At the r²SCAN+rVV10 with HSE06 band edges level, the P-3m1 Ge2Sb2Te5 (0001)/Pnma GeS (100) interface shows a valence band offset ΔEv (positive if lower in GeS) of 0.36 eV and a conduction band offset ΔEc (positive if lower in GeS) of -1.00 eV. According to r²SCAN+rVV10 with HSE06 band edges, Pca21 HfO2(110) on P-4m2 AlInP2(100) [zincblende (110)] has a valence band offset ΔEv (positive if lower in AlInP2) of -3.39 eV and a conduction band offset ΔEc (positive if lower in AlInP2) of 0.46 eV. According to r²SCAN+rVV10 with HSE06 band edges, P-1 HfZrO4(001) [baddeleyite (001)] on I4/mmm Ca2ZnN2(001) has a valence band offset ΔEv (positive if lower in Ca2ZnN2) of -2.76 eV and a conduction band offset ΔEc (positive if lower in Ca2ZnN2) of 1.01 eV. At the r²SCAN+rVV10 level, the I-42d ZnSnAs2 (100)/P-4m2 InGaP2 (001) [zincblende (100)] interface, lattice match 4 (remark: not checked against measurements) shows a valence band offset ΔEv (positive if lower in InGaP2) of 0.45 eV and a conduction band offset ΔEc (positive if lower in InGaP2) of -0.65 eV. At the r²SCAN+rVV10 with HSE06 band edges level, the P2_1/m HfS3 (001)/P4/nmm LaCuOSe (100) interface shows a valence band offset ΔEv (positive if lower in LaCuOSe) of -1.00 eV and a conduction band offset ΔEc (positive if lower in LaCuOSe) of -1.68 eV. According to r²SCAN+rVV10 with HSE06 band edges, the I-42d CuInSe2 (110)/I-42d CuAlTe2 (110) interface has a valence band offset ΔEv (positive if lower in CuAlTe2) of -0.19 eV. According to HSE06, the I-42d ZnSnAs2 (100)/F-43m InAs (100) interface, lattice match 3 (remark: not checked against measurements) has a valence band offset ΔEv (positive if lower in InAs) of 0.14 eV and a conduction band offset ΔEc (positive if lower in InAs) of 0.51 eV. According to r²SCAN+rVV10, P-4m2 CdZnTe2(112) [zincblende (110)] on F-43m InAs(110), fit 2 (remark: not checked against measurements) has a valence band offset ΔEv (positive if lower in InAs) of -0.01 eV and a conduction band offset ΔEc (positive if lower in InAs) of 1.08 eV. At the r²SCAN+rVV10 with HSE06 band edges level, the R-3c LaAlO3 (10-11)/P4_2/mnm GeO2 (101) interface shows a valence band offset ΔEv (positive if lower in GeO2) of -1.67 eV and a conduction band offset ΔEc (positive if lower in GeO2) of -0.18 eV. According to r²SCAN+rVV10 with HSE06 band edges, the F-43m GaP (110)/R-3c LaAlO3 (10-14) interface has a valence band offset ΔEv (positive if lower in LaAlO3) of 3.46 eV and a conduction band offset ΔEc (positive if lower in LaAlO3) of 0.43 eV. According to r²SCAN+rVV10 with HSE06 band edges, P42/nmc HgI2(001) on C2/c LiTa3O8(010) has a valence band offset ΔEv (positive if lower in LiTa3O8) of 1.40 eV and a conduction band offset ΔEc (positive if lower in LiTa3O8) of -1.73 eV. According to r²SCAN+rVV10 with HSE06 band edges, the F-43m AlP (110)/Fd-3m Ge (110) interface has a valence band offset ΔEv (positive if lower in Ge) of -1.96 eV. According to r²SCAN+rVV10 with HSE06 band edges, the Pm-3m BaZrO3 (110)/Pnma BaCeO3 (001) interface has a valence band offset ΔEv (positive if lower in BaCeO3) of -0.44 eV and a conduction band offset ΔEc (positive if lower in BaCeO3) of 0.34 eV. According to r²SCAN+rVV10 with HSE06 band edges, the R3m InGaZnO4 (11-20)/R-3m LiCoO2 (0001) interface has a valence band offset ΔEv (positive if lower in LiCoO2) of -1.00 eV and a conduction band offset ΔEc (positive if lower in LiCoO2) of -2.26 eV. According to HSE06, the P-4m2 InGaP2 (100) [zincblende (110)]/I-42d ZnSnP2 (110) interface (remark: not checked against measurements) has a valence band offset ΔEv (positive if lower in ZnSnP2) of -0.05 eV and a conduction band offset ΔEc (positive if lower in ZnSnP2) of 0.03 eV. At the r²SCAN+rVV10 with HSE06 band edges level, Pa-3 MgSe2(100) on I4/mmm Ca4P2O(001) shows a valence band offset ΔEv (positive if lower in Ca4P2O) of -0.91 eV and a conduction band offset ΔEc (positive if lower in Ca4P2O) of -0.28 eV.